First-principles data

Compound & Space group & Functional & Formation energy from the elements [eV atom⁻¹] & measured \\
\hline
GeSiS & P$\bar{1}$, triclinic & r2SCAN+rVV10 & -0.35 & - \\
lithium copper nickel oxide (Li$_3$Cu$_3$Ni$_2$O$_8$) & R$\bar{3}$m, rhombohedral & r2SCAN+U & -1.25 & - \\
ScNiZn3Bi4 & R3m & r2SCAN+rVV10 & 0.00 & - \\
Ag$_2$S$_2$O$_5$ & P1, triclinic & r2SCAN+rVV10 & -0.94 & - \\
Sb$_2$As & P$\bar{3}$m1, trigonal & r2SCAN & 0.01 & - \\
Li-Au-Al compound Li$_2$Au$_5$Al & Pbam, orthorhombic & r2SCAN & -0.46 & - \\
Mo5P3 & P21/m & r2SCAN+rVV10 & -0.52 & - \\
titanium tantalum fluoride (TiTaF$_7$) & P2$_1$, monoclinic & r2SCAN+U+rVV10 & -3.44 & - \\
lead zirconium molybdenum oxide (Pb$_2$ZrMoO$_6$) & C2, monoclinic & r2SCAN+U & -2.26 & - \\
NaSr5Ti4V2N12 & P4mm & r2SCAN & -1.43 & - \\
MoB$_2$O$_6$ & Pmn2$_1$, orthorhombic & r2SCAN & -2.27 & - \\
rock-salt LiF & - & r2SCAN0 & -3.25 & formation enthalpy = -612 kJ/mol (standard enthalpy) \\
barium lead chromium oxide (BaPbCr$_2$O$_5$) & P2, monoclinic & r2SCAN+U & -2.31 & - \\
magnesium mercury oxide (Mg$_2$HgO$_3$) & P$\bar{1}$, triclinic & r2SCAN+rVV10 & -2.08 & - \\
NaMn$_6$O$_8$(PO$_4$) & I4$_1$/acd, tetragonal & r2SCAN+U & -2.15 & - \\
lead manganese oxide (PbMnO$_3$) & R$\bar{3}$c, rhombohedral & r2SCAN+U+rVV10 & -1.59 & - \\